First-principles data

[hybrid DFT (HSE06)] monoclinic BaSSe₂ (Cc, monoclinic): calculated energy band gap = 2.55 eV